Calculated properties

## VW3 (space group Fm-3m)
HSE06 results
calculated band gap: 0.00 eV

## cubic HfTiMnRu (space group F-43m, #216)
r2SCAN results
remark: doubtful
density of states within about 0.4 eV of the Fermi level: 0.724 states/eV per atom
spin polarisation near the Fermi level: -67.65 %
largest spin moment on one atom: 1.687 μB
orbital moment of the most magnetic element: 0.018 μB

## In2SbSe (space group C2/m)
LDA results
volume: 25.3 Å³/atom

## monoclinic MgPb4Se5 (space group C2/m, #12), (010)-oriented surface, t_film = 8.4 Å
r2SCAN results
surface energy: 0.30 J/m2

## hexagonal HfFe6Sn6 (space group P6/mmm, #191), (10-11)-oriented surface, t_film = 4.1 Å
r2SCAN results
remark: not the ground state
surface energy: 1.01 J/m2

## trigonal RbPbSbCl6 (space group P312, #149), neutral H_{i}, calculated in a cell of 27 atoms
DD-RSH-CAM results
remark: doubtful
calculated widest gap near the Fermi level: 3.300 eV

## cubic V6WSi (space group Pm-3, #200), Mo_{V}, 1 of 24 replaced
HSE06 results
substitution energy: 0.10 eV

## orthorhombic ordered W0.2Mo0.8Ge2 (space group Fmmm, #69), (001)-oriented surface, t_film = 11.7 Å
HSE06 results
remark: doubtful: it includes the strain energy of another functional's geometry
surface energy: 2.06 J/m2

## RbAgBr3 (space group I4/m), neutral Rb vacancy, 30-atom cell
HSE06 results
density of states within about 0.4 eV of the Fermi level: 0.173 states/eV per atom

## trigonal Hf3VAl2C2 (space group P3m1, #156), neutral v_{Al} (next to 6 Al and 6 Hf), calculated in a cell of 32 atoms
vdW-DF-cx results
remark: doubtful
net spin moment of the cell: 0.631 μB

## Ca3Ga2O6 (space group I4/mmm)
HSE06 results
calculated smallest direct gap: 4.170 eV

## TiMoSe4, 2D form
r2SCAN results
work function: 5.81 eV

## Pd4Cu3Al2 (space group P-3m1)
PET-OMat-S (machine-learned potential) results
formation energy: -0.53 eV/atom

## Mg2Cd5S5Se2 (space group Cm), neutral Cd vacancy (site 5 of 5), 28-atom cell
PBEsol+D3(BJ) results
calculated widest gap near the Fermi level: 1.361 eV
calculated gap between filled and empty levels: 0.000 eV

## hexagonal SrAl2As2 (space group P6_3/mmc, #194)
PBEsol results
lattice constant a: 4.014 Å
lattice constant c: 17.44 Å

## orthorhombic Fe3PtNi2 (space group Cmmm, #65), (100)-oriented surface, t_film = 7.2 Å
LDA results
density of states within about 0.2 eV of the Fermi level: 1.055 states/eV per atom
spin polarisation near the Fermi level: -67.60 %
largest spin moment on one atom: 3.057 μB

## orthorhombic ordered In0.25Ga0.75Se (space group Pmm2, #25)
HSE06+D3(BJ) results
calculated widest gap near the Fermi level: 1.628 eV
calculated gap between filled and empty levels: 1.628 eV

## monoclinic Ag4Al (space group C2/m, #12), Pd_{Ag}, 1 of 24 replaced
r2SCAN results
density of states within about 0.4 eV of the Fermi level: 0.279 states/eV per atom

## rock salt NbC, P_{C}, 1 of 27 replaced
r2SCAN+D3(BJ)-ATM results
remark: doubtful
substitution energy: 1.39 eV

## monoclinic ordered Ge0.875Si0.125 (space group P2_1/m, #11), neutral V_{Si}, 64-atom supercell, Ge-rich conditions
PBEsol results
formation energy: 2.25 eV

## rhombohedral Hf2InC (space group R3m, #160), (11-20)-oriented surface, t_film = 6.6 Å
r2SCAN+SOC results
density of states within about 0.2 eV of the Fermi level: 0.722 states/eV per atom

## cubic NaLuPd6O8 (space group Pm-3, #200), neutral Na_{Pd}, calculated in a cell of 32 atoms
HSE06 results
calculated widest gap near the Fermi level: 0.654 eV
calculated gap between filled and empty levels: 0.000 eV

## Sb4Te3 (space group C2/m), Mo substituting for Sb (site 4 of 4), 1 in 24
rVV10 results
substitution energy: 1.04 eV

## BaO (space group P63/mmc), (10-10) surface, 15.6 Å film
rVV10 results
ionization potential: 3.04 eV
lab value: BaO (Fm-3m): ionisation energy = 5 eV (photoemission threshold)